DFT results

r2SCAN predicts that CrTi3V8O28 in R-3 has a volumetric mass density of 2.82 g/cm3, an E$_{hull}$ (compound itself excluded from the hull) of 15 meV/atom and a cohesive energy (E$_{coh}$) of 6.01 eV atom⁻¹.

r2SCAN+rVV10 gives PtCr$_2$O$_8$ in P-3, No. 147 a volumetric mass density of 4.86 g/cm3, an E$_{hull}$ (compound itself excluded from the hull) of 45 meV/atom and a cohesive energy (E$_{coh}$) of 4.69 eV atom⁻¹.

r2SCAN predicts that CaCr4C4 in I4/m has a volumetric mass density of 5.06 g/cm3, an E$_{hull}$ (compound itself excluded from the hull) of 11 meV/atom, a cohesive energy (E$_{coh}$) of 5.24 eV atom⁻¹ and a total density of states (TDOS) at E$_F$ of 0.36 per eV per atom.

In the lab, ThTe (Pm-3m) shows a density of 10.61 g/cm³ (CsCl type, X-ray density). r2SCAN+rVV10 predicts that B2 thorium monotelluride has a volumetric mass density of 10.50 g/cm3, an E$_{hull}$ (compound itself excluded from the hull) of -93 meV/atom, a cohesive energy (E$_{coh}$) of 5.71 eV atom⁻¹ and a total density of states (TDOS) at E$_F$ of 0.42 per eV per atom.

r2SCAN+rVV10 gives CdAsS$_3$ in C2/m, No. 12 a volumetric mass density of 4.09 g/cm3, an E$_{hull}$ (compound itself excluded from the hull) of 60 meV/atom and a cohesive energy (E$_{coh}$) of 3.06 eV atom⁻¹.

r2SCAN+rVV10 predicts that InSn$_2$I$_5$ in I4/mcm, No. 140 has a volumetric mass density of 5.57 g/cm3, an E$_{hull}$ (compound itself excluded from the hull) of 13 meV/atom and a cohesive energy (E$_{coh}$) of 2.59 eV atom⁻¹.

r2SCAN+rVV10 gives Cu$_2$Ga$_2$Se$_3$S in C2, No. 5 a volumetric mass density of 5.37 g/cm3, an E$_{hull}$ (compound itself excluded from the hull) of 4 meV/atom and a cohesive energy (E$_{coh}$) of 3.78 eV atom⁻¹.

r2SCAN predicts that Cu2ZnIn2S5 in Cm has a volumetric mass density of 4.63 g/cm3, an E$_{hull}$ (compound itself excluded from the hull) of 12 meV/atom and a cohesive energy (E$_{coh}$) of 3.58 eV atom⁻¹.

r2SCAN+rVV10 gives AgPbBr$_3$ in Cmcm, No. 63 a volumetric mass density of 6.64 g/cm3, an E$_{hull}$ (compound itself excluded from the hull) of -2 meV/atom and a cohesive energy (E$_{coh}$) of 2.95 eV atom⁻¹.

r2SCAN predicts that SrGa2O4 in Pnma has a volumetric mass density of 6.28 g/cm3 and a cohesive energy (E$_{coh}$) of 5.05 eV atom⁻¹.

vdW-DF-cx gives ScSe2Br in P21/m a volumetric mass density of 4.81 g/cm3.

Measurements on MgGeN2 (Pna21) find a density of 4.41 g/cm³ (X-ray density, X-ray powder diffraction). r2SCAN predicts that orthorhombic magnesium germanium nitride in Pna2$_1$, No. 33 has a volumetric mass density of 4.42 g/cm3, an E$_{hull}$ (compound itself excluded from the hull) of -255 meV/atom and a cohesive energy (E$_{coh}$) of 4.53 eV atom⁻¹.

r2SCAN+rVV10 gives Cu5S4 in R3m a volumetric mass density of 5.11 g/cm3, an E$_{hull}$ (compound itself excluded from the hull) of 51 meV/atom, a cohesive energy (E$_{coh}$) of 3.89 eV atom⁻¹ and a total density of states (TDOS) at E$_F$ of 0.24 per eV per atom.

r2SCAN gives YSc2Si4 in Cmcm a volumetric mass density of 3.76 g/cm3, an E$_{hull}$ (compound itself excluded from the hull) of 77 meV/atom, a cohesive energy (E$_{coh}$) of 5.10 eV atom⁻¹ and a total density of states (TDOS) at E$_F$ of 0.31 per eV per atom.

When Mn3(PO4)2 (phase not stated) is measured, the density is 3.798 g/cm³ (X-ray cell). r2SCAN+rVV10 gives Mn3(PO4)2 in P21/c a volumetric mass density of 3.77 g/cm3, an E$_{hull}$ (compound itself excluded from the hull) of -14 meV/atom and a cohesive energy (E$_{coh}$) of 5.44 eV atom⁻¹.

r2SCAN gives CoSi$_{31}$B$_{16}$P$_{16}$ in C2, No. 5 a volumetric mass density of 2.74 g/cm3, an E$_{hull}$ (compound itself excluded from the hull) of 86 meV/atom and a cohesive energy (E$_{coh}$) of 4.90 eV atom⁻¹.

r2SCAN+D4 gives NbTe$_5$ in Cmcm, No. 63 a volumetric mass density of 6.18 g/cm3, an E$_{hull}$ (compound itself excluded from the hull) of 59 meV/atom and a total density of states (TDOS) at E$_F$ of 0.39 per eV per atom.

PBEsol predicts that Ti$_4$RuHg in P4/mmm, No. 123 has a volumetric mass density of 8.40 g/cm3, an E$_{hull}$ (compound itself excluded from the hull) of 46 meV/atom and a total density of states (TDOS) at E$_F$ of 0.71 per eV per atom.

r2SCAN predicts that Zr7Ta8VC16 in P-1 (no spin) has a volumetric mass density of 10.26 g/cm3, a cohesive energy (E$_{coh}$) of 8.02 eV atom⁻¹ and a total density of states (TDOS) at E$_F$ of 0.323 per eV per atom.

Measurements on Ag2ZnSiS4 (Pc) find a density of 4.366 g/cm³ (monoclinic, calculated from X-ray cell). r2SCAN+rVV10 gives Ag$_2$ZnSiS$_4$ in Pc, No. 7 a volumetric mass density of 4.42 g/cm3, an E$_{hull}$ (compound itself excluded from the hull) of -12 meV/atom and a cohesive energy (E$_{coh}$) of 3.73 eV atom⁻¹.

r2SCAN+rVV10 predicts that Sc2SiP in Cmcm has a volumetric mass density of 3.35 g/cm3, an E$_{hull}$ (compound itself excluded from the hull) of 16 meV/atom, a cohesive energy (E$_{coh}$) of 5.48 eV atom⁻¹ and a total density of states (TDOS) at E$_F$ of 0.30 per eV per atom.

r2SCAN gives Hf3OsCu2 in P-3m1 a volumetric mass density of 13.98 g/cm3, an E$_{hull}$ (compound itself excluded from the hull) of 15 meV/atom, a cohesive energy (E$_{coh}$) of 6.19 eV atom⁻¹ and a total density of states (TDOS) at E$_F$ of 0.65 per eV per atom.

r2SCAN+U predicts that betaII-lithium manganese silicate has a volumetric mass density of 3.19 g/cm3 and an E$_{hull}$ (compound itself excluded from the hull) of -29 meV/atom.

r2SCAN gives NbSn in Cmcm, No. 63 a volumetric mass density of 8.65 g/cm3, a cohesive energy (E$_{coh}$) of 4.71 eV atom⁻¹ and a total density of states (TDOS) at E$_F$ of 0.709 per eV per atom.

r2SCAN predicts that Zr2RhAu3 in P4/mmm has a volumetric mass density of 13.22 g/cm3, an E$_{hull}$ (compound itself excluded from the hull) of 197 meV/atom, a cohesive energy (E$_{coh}$) of 5.03 eV atom⁻¹ and a total density of states (TDOS) at E$_F$ of 0.73 per eV per atom.

r2SCAN predicts that Ho$_4$Tl$_5$ in P6$_3$/mcm, No. 193 has a volumetric mass density of 11.62 g/cm3 and a total density of states (TDOS) at E$_F$ of 0.52 per eV per atom.

r2SCAN+rVV10 predicts that YMgGa in P-62m, No. 189 has a volumetric mass density of 4.54 g/cm3, an E$_{hull}$ (compound itself excluded from the hull) of -50 meV/atom, a cohesive energy (E$_{coh}$) of 3.65 eV atom⁻¹ and a total density of states (TDOS) at E$_F$ of 0.11 per eV per atom.

r2SCAN+rVV10 predicts that In$_5$Bi$_2$Te in I4/mcm, No. 140 has a volumetric mass density of 8.15 g/cm3, an E$_{hull}$ (compound itself excluded from the hull) of 79 meV/atom, a cohesive energy (E$_{coh}$) of 2.65 eV atom⁻¹ and a total density of states (TDOS) at E$_F$ of 0.48 per eV per atom.

r2SCAN+rVV10 predicts that Hf$_4$ON in P2/m, No. 10 has a volumetric mass density of 13.60 g/cm3, an E$_{hull}$ (compound itself excluded from the hull) of 22 meV/atom, a cohesive energy (E$_{coh}$) of 7.41 eV atom⁻¹ and a total density of states (TDOS) at E$_F$ of 0.39 per eV per atom.

r2SCAN+rVV10 gives Ag$_2$HgSiTe$_3$Se in Cm, No. 8 a volumetric mass density of 6.42 g/cm3, an E$_{hull}$ (compound itself excluded from the hull) of 45 meV/atom and a cohesive energy (E$_{coh}$) of 2.91 eV atom⁻¹.

r2SCAN+rVV10 gives AgCdInS$_3$ in Cm, No. 8 a volumetric mass density of 4.86 g/cm3, an E$_{hull}$ (compound itself excluded from the hull) of 20 meV/atom and a cohesive energy (E$_{coh}$) of 3.34 eV atom⁻¹.

Experiment gives PmCl3 (hexagonal, P63/m) a density of 4.19 g/cm³ (298 K, X-ray density). r2SCAN+rVV10 gives PmCl$_3$ (promethium(III) chloride) in P6$_3$/mmc, No. 194 a volumetric mass density of 3.22 g/cm3 and an E$_{hull}$ (compound itself excluded from the hull) of 195 meV/atom.